Within r2SCAN meta-GGA, rubidium calcium neptunium oxide (RbCa2NpO6) in R3, rhombohedral is found to have an electrons per atom (filled shells, Rb 4p) of 5.9, a band centre from the valence band top (filled shells, Rb 4p) of -8.75 eV, an electrons per atom (filled shells, Np 6d) of 1.8, a band centre from the valence band top (filled shells, Np 6d) of -2.90 eV, an electrons per atom (filled shells, Np 5f) of 3.5 and a band centre from the valence band top (filled shells, Np 5f) of -1.67 eV.
Sr2La2CuTi3O12 in P4/mmm, tetragonal was studied in r2SCAN meta-GGA, where its formation energy equals -3.24 eV/atom.
Within r2SCAN meta-GGA, zirconium chromium phosphide (ZrCr5P3) in P21/m, monoclinic is found to have a resistivity times mean free path along worst axis of 104 ×10⁻¹⁶ Ω m².
strontium scandium arsenide (SrScAs) in I4/mmm, tetragonal was studied in r²SCAN+rVV10, where its volume equals 25.9 Å³/atom.
intermetallic MoPt5Zn4 in P4/mmm, tetragonal was studied in r2SCAN meta-GGA, where its mean Bader basin volume (Mo) equals 13.0 Å³, its mean Bader basin volume (Pt) equals 17.9 Å³ and its mean Bader basin volume (Zn) equals 10.2 Å³.
yttrium magnesium gold silicide (Y2MgAu4Si3) in P-4m2, tetragonal was studied in r2SCAN meta-GGA, where its bulk modulus equals 114 GPa.
La4SnSbO in Cmcm was studied in r²SCAN+rVV10, where its states at Fermi level with spin-orbit coupling equals 0.57 per eV per atom.
CaMn(SO4)2 in P-3m1, trigonal was studied in r²SCAN+U, where its formation energy equals -2.12 eV/atom.
Within HSE06 hybrid DFT, ZrTiGe2Te2 in P4mm, tetragonal is found to have a calculated band gap of 0.00 eV.
Zr8C4O3 in C2/m was studied in r2SCAN meta-GGA, where its volume equals 13.4 Å³/atom.
erythrosiderite (K2FeCl5·H2O) was studied in r²SCAN+U, where its field gradient Vzz (O) equals -15.2 ×10²¹ V/m², its field gradient's asymmetry (O) equals 0.56, its quadrupole coupling size (O) equals 9.38 MHz, its highest NQR line (O) equals 2.67 MHz, its field gradient Vzz (H) equals 3.61 ×10²¹ V/m² and its field gradient's asymmetry (H) equals 0.14.
Within r²SCAN+U, YbNiO3 in P21/c is found to have a calculated band gap of 0.27 eV.
Li5Ni4MnO10 in P-1 was studied in r²SCAN+U, where its electron density of states mass equals 2.2 m_e, its effective density of conduction states at 300 K equals 8.1e+19 per cm³, its distance to the next conduction band of its spin equals 0.04 eV, its distance to the conduction bottom of the other spin equals 1.39 eV, its hole mass equals 3.2 m_e and its hole density of states mass equals 3.6 m_e.
intermetallic FeCo2Pt9 in P4/mmm, tetragonal was studied in r2SCAN meta-GGA, where its volume equals 14.6 Å³/atom.
Within r2SCAN meta-GGA, intermetallic Fe4IrAl5 in Pmmm, orthorhombic is found to have a magnetic moment of 0.00 μB/atom.
Cu2CdGeSe4 in Pc, monoclinic was studied in r2SCAN meta-GGA, where its distance to the next valence band equals 0.00 eV.
intermetallic Ti5Fe4Ni in P4/mmm, tetragonal was studied in r2SCAN meta-GGA, where its mean interband ε2 from 800 to 2500 nm equals 30.
thallium uranium tin telluride (Tl2U2SnTe6) in C2/m, monoclinic was studied in HSE06 hybrid DFT, where its calculated band gap equals 1.12 eV.
C12H14N4O3 in P-1, triclinic was studied in r2SCAN meta-GGA, where its r2SCAN gap without the coupling equals 4.06 eV.
Within r2SCAN meta-GGA, the 193Ir Mössbauer spectrum of cesium rubidium iridium fluoride (CsRbIrF6) in P312, trigonal is found to have an isomer shift against Ir metal (Ir) of -1.69 mm/s.
sodium titanium oxide (NaTiO2) in C2/m, monoclinic was studied in HSE06 hybrid DFT, where its calculated least direct gap equals 2.38 eV.
Within r²SCAN+rVV10, La3NSe3 in P21/c, monoclinic is found to have an electron effective mass of 0.90 m_e.
manganese gold iodide (MnAu2I4) in I-42m, tetragonal was studied in HSE06 hybrid DFT, where its calculated least direct gap equals 2.20 eV and its calculated band gap with spin-orbit coupling equals 2.02 eV.
Within r2SCAN meta-GGA, Co2Sb3Te in Pm, monoclinic is found to have a field gradient Vzz (Te) of 11.6 ×10²¹ V/m² and a field gradient's asymmetry (Te) of 0.17.
Within r2SCAN meta-GGA, yttrium iridium silicide (YIr2Si2) in I4/mmm, tetragonal (remark: metallic, and in good metals electrons carry most of the heat) is found to have an electronic thermal conductivity by Wiedemann Franz at 300 K of 41 W/(m K), a bulk over shear modulus of 1.63, a longitudinal sound speed of 5.64 km/s, a transverse sound speed of 3.28 km/s, a mean sound speed of 3.64 km/s, a Debye temperature of 426 K and a minimum lattice thermal conductivity of 1.1 W/(m K).
Within r2SCAN meta-GGA, thallium vanadium sulfide (TlV5S8) in Cm, monoclinic is found to have an electron mass (at 19° from the normal to the ab plane) of 3.6 m_e, an electron mass (at 19° from a) of 5.7 m_e and an electron mass (along b) of 13 m_e.
Within r2SCAN meta-GGA, MgGeF6 in P312, trigonal is found to have an electron density of states mass of 0.62 m_e, an effective density of conduction states at 300 K of 1.2e+19 per cm³, a hole mass of 13 m_e, a hole density of states mass of 29 m_e, an effective density of valence states at 300 K of 4e+21 per cm³ and a distance to the next valence band of 0.00 eV.
ordered MgHf0.5Ti0.5 in R3m, rhombohedral was studied in r2SCAN meta-GGA, where its formation energy equals 0.08 eV/atom.
Within r2SCAN meta-GGA, intermetallic Ta4Nb2Fe7 in R-3m, rhombohedral is found to have a mean Bader charge (Ta) of 0.48 e, a mean Bader charge (Nb) of 0.79 e and a mean Bader charge (Fe) of -0.50 e.
Within r²SCAN shifted to the HSE06 gap, Sr2MgCrN4 in Pmmn is found to have a refractive index at 589 nm (along a) of 2.64, a refractive index at 589 nm (along b) of 2.90 and a refractive index at 589 nm (along c) of 2.62.
scandium cobalt antimonide (Sc6Co2Sb) in Immm, orthorhombic was studied in r2SCAN meta-GGA, where its magnetic moment equals 0.00 μB/atom.
(CS2)(S12) in R-3m was studied in r²SCAN+rVV10, where its mean Bader charge (C) equals -1.28 e and its mean Bader charge (S) equals 0.09 e.